Simulation summary

Sr2SnF8 (space group C2/m), holes | r²SCAN with spin–orbit coupling | Seebeck coefficient at 300 K (doping 1e+18 per cm³): 732 μV/K | Seebeck coefficient at 300 K (doping 1e+19 per cm³): 534 μV/K | Seebeck coefficient at 300 K (doping 1e+20 per cm³): 334 μV/K | Seebeck coefficient at 300 K (doping 1e+21 per cm³): 122 μV/K
MgB9N (space group No. 166), p-type conduction | HSE06 with spin–orbit coupling | Seebeck coefficient at 300 K (doping 1e+18 per cm³): 534 μV/K | Seebeck coefficient at 300 K (doping 1e+19 per cm³): 340 μV/K | Seebeck coefficient at 300 K (doping 1e+20 per cm³): 173 μV/K | Seebeck coefficient at 300 K (doping 1e+21 per cm³): 57 μV/K
LiBaZr2F11 (space group I4/m), electrons | r²SCAN with spin–orbit coupling (remark: The electrons are so heavy that they may hop rather than move in bands, which the calculation assumes) | Seebeck coefficient at 300 K (doping 1e+18 per cm³): -800 μV/K | Seebeck coefficient at 300 K (doping 1e+19 per cm³): -602 μV/K | Seebeck coefficient at 300 K (doping 1e+20 per cm³): -402 μV/K | Seebeck coefficient at 300 K (doping 1e+21 per cm³): -196 μV/K
CdO (space group P3m1), holes | r²SCAN with spin–orbit coupling (remark: The undoped crystal's own electrons and holes change the coefficient by 10 μV/K or more up to 10¹⁹ per cm³ at 300 K, up to 10²⁰ at 600 K and up to 10²⁰ at 900 K, and the second set's often at heavier doping and lower temperature too. Those values, of which some even have their sign reversed, hang on the gap, and on giving electrons and holes the same relaxation time. r2SCAN usually makes a gap too narrow. HSE06 gives these bands a gap of 1.04 eV) | Seebeck coefficient at 300 K (doping 1e+18 per cm³): -132 μV/K | Seebeck coefficient at 300 K (doping 1e+19 per cm³): 310 μV/K | Seebeck coefficient at 300 K (doping 1e+20 per cm³): 233 μV/K | Seebeck coefficient at 300 K (doping 1e+21 per cm³): 90 μV/K
SrHf(AsO4)2 (space group No. 12), conduction-band electrons | HSE06 with spin–orbit coupling | Seebeck coefficient at 300 K (doping 1e+18 per cm³): -530 μV/K | Seebeck coefficient at 300 K (doping 1e+19 per cm³): -336 μV/K | Seebeck coefficient at 300 K (doping 1e+20 per cm³): -162 μV/K | Seebeck coefficient at 300 K (doping 1e+21 per cm³): -37 μV/K
Ag2S (space group No. 19), conduction-band electrons | r²SCAN with spin–orbit coupling (remark: The undoped crystal's own electrons and holes change the coefficient by 10 μV/K or more up to 10¹⁹ per cm³ at 300 K, up to 10¹⁹ at 600 K and up to 10²⁰ at 900 K, and the second set's often at heavier doping and lower temperature too. Those values hang on the overlap, and on giving electrons and holes the same relaxation time. r2SCAN can close a real gap. HSE06 gives these bands a gap of 0.11 eV) | Seebeck coefficient at 300 K (doping 1e+18 per cm³): -60 μV/K | Seebeck coefficient at 300 K (doping 1e+19 per cm³): -81 μV/K | Seebeck coefficient at 300 K (doping 1e+20 per cm³): -43 μV/K
chalcopyrite AgGaSe2 (space group I-42d), electrons | r²SCAN with spin–orbit coupling | Seebeck coefficient at 300 K (doping 1e+18 per cm³): -207 μV/K | Seebeck coefficient at 300 K (doping 1e+19 per cm³): -69 μV/K
Cu2CdSnTeSe3 (space group No. 8), conduction-band electrons | HSE06 with spin–orbit coupling | Seebeck coefficient at 300 K (doping 1e+18 per cm³): -190 μV/K | Seebeck coefficient at 300 K (doping 1e+19 per cm³): -61 μV/K | Seebeck coefficient at 300 K (doping 1e+20 per cm³): -39 μV/K
ScInF6 (space group R-3), electrons | HSE06 with spin–orbit coupling | Seebeck coefficient at 300 K (doping 1e+18 per cm³): -443 μV/K | Seebeck coefficient at 300 K (doping 1e+19 per cm³): -250 μV/K | Seebeck coefficient at 300 K (doping 1e+20 per cm³): -91 μV/K | Seebeck coefficient at 300 K (doping 1e+21 per cm³): -33 μV/K
PdSe2 (space group No. 15), conduction-band electrons | HSE06 with spin–orbit coupling | Seebeck coefficient at 300 K (doping 1e+18 per cm³): -514 μV/K | Seebeck coefficient at 300 K (doping 1e+19 per cm³): -317 μV/K | Seebeck coefficient at 300 K (doping 1e+20 per cm³): -136 μV/K | Seebeck coefficient at 300 K (doping 1e+21 per cm³): -36 μV/K
CdSiAsP (space group No. 24), p-type conduction | HSE06 with spin–orbit coupling | Seebeck coefficient at 300 K (doping 1e+18 per cm³): 396 μV/K | Seebeck coefficient at 300 K (doping 1e+19 per cm³): 223 μV/K | Seebeck coefficient at 300 K (doping 1e+20 per cm³): 128 μV/K | Seebeck coefficient at 300 K (doping 1e+21 per cm³): 68 μV/K
C10H14B2CdCl4N2O4 (space group P-1), electrons | HSE06 with spin–orbit coupling | Seebeck coefficient at 300 K (doping 1e+18 per cm³): -629 μV/K | Seebeck coefficient at 300 K (doping 1e+19 per cm³): -431 μV/K | Seebeck coefficient at 300 K (doping 1e+20 per cm³): -234 μV/K | Seebeck coefficient at 300 K (doping 1e+21 per cm³): -64 μV/K
PbSe3 (space group No. 11), p-type conduction | HSE06 with spin–orbit coupling | Seebeck coefficient at 300 K (doping 1e+18 per cm³): 519 μV/K | Seebeck coefficient at 300 K (doping 1e+19 per cm³): 324 μV/K | Seebeck coefficient at 300 K (doping 1e+20 per cm³): 148 μV/K | Seebeck coefficient at 300 K (doping 1e+21 per cm³): 41 μV/K
BaTaO2N (space group No. 123), p-type conduction | r²SCAN with spin–orbit coupling (remark: The undoped crystal's own electrons and holes change the coefficient by 10 μV/K or more up to 10¹⁹ per cm³ at 900 K, and the second set's often at heavier doping and lower temperature too. Those values hang on the gap, and on giving electrons and holes the same relaxation time. r2SCAN usually makes a gap too narrow. HSE06 gives these bands a gap of 1.43 eV) | Seebeck coefficient at 300 K (doping 1e+18 per cm³): 420 μV/K | Seebeck coefficient at 300 K (doping 1e+19 per cm³): 232 μV/K | Seebeck coefficient at 300 K (doping 1e+20 per cm³): 105 μV/K | Seebeck coefficient at 300 K (doping 1e+21 per cm³): 71 μV/K
SrCaSb (space group No. 139), conduction-band electrons | r²SCAN with spin–orbit coupling (remark: The undoped crystal's own electrons and holes change the coefficient by 10 μV/K or more up to 10¹⁸ per cm³ at 300 K, up to 10¹⁹ at 600 K and up to 10²⁰ at 900 K, and the second set's often at heavier doping and lower temperature too. Those values hang on the gap, and on giving electrons and holes the same relaxation time. r2SCAN usually makes a gap too narrow. HSE06 gives these bands a gap of 0.59 eV) | Seebeck coefficient at 300 K (doping 1e+18 per cm³): -547 μV/K | Seebeck coefficient at 300 K (doping 1e+19 per cm³): -374 μV/K | Seebeck coefficient at 300 K (doping 1e+20 per cm³): -188 μV/K | Seebeck coefficient at 300 K (doping 1e+21 per cm³): -50 μV/K
BaAgAuGeSe4 (space group No. 5), conduction-band electrons | HSE06 with spin–orbit coupling | Seebeck coefficient at 300 K (doping 1e+18 per cm³): -395 μV/K | Seebeck coefficient at 300 K (doping 1e+19 per cm³): -204 μV/K | Seebeck coefficient at 300 K (doping 1e+20 per cm³): -68 μV/K | Seebeck coefficient at 300 K (doping 1e+21 per cm³): -44 μV/K